First-principles data

tetragonal Ce1 Ni1 Sb2 (P4/nmm) | SevenNet-0 (machine-learned potential) | formation energy: -0.75 eV/atom
monoclinic Cu2 Ga1 Y2 (C2/c) | r²SCAN+SOC (remark: doubtful: it includes the strain energy of another functional's geometry) | formation energy: -0.44 eV/atom
tetragonal Pd1 Rh5 (P4/mmm) | MACE-MPA-0 (machine-learned potential) | formation energy: 0.03 eV/atom
tetragonal Ge2 Ni2 Sc1 (I4/mmm) | HSE06 (remark: doubtful: it includes the strain energy of another functional's geometry) | formation energy: -0.63 eV/atom
orthorhombic Cd1 Cs1 K1 Pb1 (Ama2) | vdW-DF3-opt2 | formation energy: -0.20 eV/atom
MgRhPdZn (F-43m) | WC (remark: doubtful: it includes the strain energy of another functional's geometry) | formation energy: -0.56 eV/atom
monoclinic B1 Ba2 Ge2 Ir2 (C2/m) | PBEsol | formation energy: -0.61 eV/atom
Ca3Bi3As2PSeS2 (P1) | AM05 (remark: doubtful: it includes the strain energy of another functional's geometry) | formation energy: -0.93 eV/atom